crystal & symmetry & system & theory & average outward displacement of the defect's nearest neighbors [angstrom] & largest displacement of a host atom [angstrom] \\
\hline
AgAl & #187 & neutral silver vacancy defect, under +0.8% of biaxial strain in the (0001) plane, 36-atom cell & PBEsol & -0.056 & 0.089 \\
lead telluride & #139 & neutral tellurium vacancy defect, under +1% of biaxial strain in the (001) plane, 32-atom cell & PBEsol & -0.105 & 0.542 \\
FeNiB2 & Pmn21 & neutral Fe vacancy, 32-atom cell & PBE & -0.027 & 0.169 \\
ordered Sn$_{0.2}$Si$_{0.8}$C & #119 & neutral carbon vacancy defect (site 1 of 3), 50-atom cell & PBE & 0.002 & 0.085 \\
In$_2$GeSiO$_7$ & #8 & neutral oxygen vacancy defect (site 3 of 5), 33-atom cell & PBEsol & -0.369 & 0.545 \\
Pd$_6$Si$_2$Ge & #143 & neutral silicon vacancy defect (site 2 of 2), 27-atom cell & PBEsol & -0.054 & 0.224 \\
WHfS$_2$Te$_2$ & #187 & neutral hafnium vacancy defect, 24-atom cell & rev-vdW-DF2 & -0.058 & 0.567 \\
CoNi3 & Cmmm & neutral Ni vacancy (next to 2 Co and 10 Ni), 32-atom cell & r2SCAN & -0.036 & 0.077 \\
strontium nitride chloride & #166 & neutral chlorine vacancy defect, under +1% of biaxial strain in the (0001) plane, 28-atom cell & PBEsol & -0.005 & 0.010 \\
CsAuBr3 perovskite & I4/mmm & neutral Au vacancy (4-fold site), 30-atom cell & PBE & 0.419 & 0.550 \\
Y2Sc2InN5 & C2/m & neutral N vacancy (next to 2 Sc and 4 Y), 30-atom cell & PBEsol & 0.076 & 0.127 \\
Ge3Si & Imm2 & neutral Ge vacancy (next to 4 Ge), 32-atom cell & PBEsol & -0.308 & 0.584 \\